Computed values

According to revPBE, La<sub>2</sub>ScCoO<sub>6</sub> (P4/mmm) (at 3 GPa) has a net magnetization of 0.12 μB per atom.

At the DFT-PBE level, chalcopyrite MgSiP<sub>2</sub> (+1.5% biaxial strain in the (001) plane) shows a strain perpendicular to the (001) plane of -2.315 %.

According to DFT-PBEsol, InGaAl2O6 (Cm) (-1% uniaxial strain along [100]) has a longest In–neighbour distance in the first coordination sphere of 2.195 Å and a mean ε<sub>trans</sub> of 0.292 %.

According to DFT (r2SCAN), a sheet of GeSe (+1% biaxial strain in its plane) (remark: doubtful) has an ionization potential of 5.88 eV.